Calculated properties

- BaAs2P (C2/m): HSE06 hole density-of-states effective mass (HSE06) 1.05 m0, hole Fermi surface complexity factor (HSE06) 2.6, m_h* in the lightest direction (HSE06) 0.27 m0, HSE06-calculated hole mass m_h along the highest-mass direction 3.00 m0, HSE06 minimum direct VB1–VB2 splitting near the VBM 0.62 eV, assured hole Fermi surface complexity factor (HSE06) 2.6
- HfSi2(010)/AgGaS2(103) Schottky contact: r2SCAN+rVV10 with HSE06 band edges (remark: this method failed a lab check: a barrier's change between two metals on one substrate) barrier height Φ_Bn 0.756 eV, barrier height Φ_Bp 1.51 eV
- ZrGe(010) on TlI(010): r2SCAN+rVV10 (remark: this method failed a lab check: work of separation) work of separation 0.811 J/m^2
- P212121 BaSiO3(001) on P63/mmc WSe2(0001): r2SCAN+rVV10 with HSE06 band edges valence band discontinuity ΔE_v (positive if higher in the film) -1.42 eV, conduction band discontinuity ΔE_c (positive if higher in the film) 3.63 eV
- Ag(111) on hexagonal MoS2(0001), lattice match 2: r2SCAN+rVV10 (remark: this method failed a lab check: work of separation) work of separation 0.753 J/m^2
- GeS(100) with an YCuO2(10-10) overlayer: r2SCAN+rVV10 with HSE06 band edges valence band discontinuity ΔE_v (positive if higher in the film) -1.09 eV, conduction band discontinuity ΔE_c (positive if higher in the film) 1.15 eV
- Be2Sn2AsP3 (C2): an estimate of the branch point (r2SCAN) branch-point energy relative to the valence band maximum 0.12 eV
- BAs(110) with a CuInSe2(110) overlayer: r2SCAN+rVV10 with HSE06 band edges valence band discontinuity ΔE_v (positive if higher in the film) -0.442 eV, conduction band discontinuity ΔE_c (positive if higher in the film) -1.45 eV
- Cmcm TaB(010) on P-421m AgYTe2(001): r2SCAN+rVV10 shortest distance across the interface 2.80 angstrom, dipole potential step across the interface 0.531 eV
- AgBr(100) with a LaOS(111) overlayer, lattice match 2: r2SCAN+rVV10 with HSE06 band edges valence band discontinuity ΔE_v (positive if higher in the film) 0.512 eV, conduction band discontinuity ΔE_c (positive if higher in the film) 1.08 eV
- Pnma LaAsTe(001) on P4/nmm PbClF(001): r2SCAN+rVV10 work of separation 0.593 J/m^2, shortest distance across the interface 2.89 angstrom, dipole potential step across the interface -0.572 eV
- WSi2/GaP(110) interface: r2SCAN γ_int 1.72 J/m^2